First-principles data

- FeSn15Te16 (20-1) (No. 42): r²SCAN+rVV10 surface energy 0.34 J/m²
- OsSi (110) (No. 221): DFT (LDA) surface energy 2.15 J/m²